First-principles data

[rev-vdW-DF2] amorphous SiO2 surface model (OH coverage = 4.1 nm⁻²), band of the Hf-N stretch of N bonded to two C and Hf (mixed with the skeletal bend at N bonded to two C and Hf; the 3rd highest in wavenumber of 3 such; one mode per cell) at the reacting site after the step O-H* + Hf(NEtMe)4 → O-Hf(NEtMe)3* + HNEtMe, cell area 1.5 nm² (remark: one small patch, and a learned potential made the glass; the product may have lower forms): mean length of the stretching bonds = 2.117 Å